Al2W3Ti3C4 in P3m1, #156 | r²SCAN | heat of formation -0.59 eV per atom
IrW4Ti5 in P4/mmm, #123 | PET-OMAD-S (machine-learned potential) | heat of formation -0.16 eV per atom
Sr2N in R-3m | PET-OMAD-S (machine-learned potential) (remark: doubtful: it includes the strain energy of another functional's geometry) | heat of formation -0.64 eV per atom
1T-CrS2 | OFR2 (remark: doubtful: it includes the strain energy of another functional's geometry) | heat of formation -0.72 eV per atom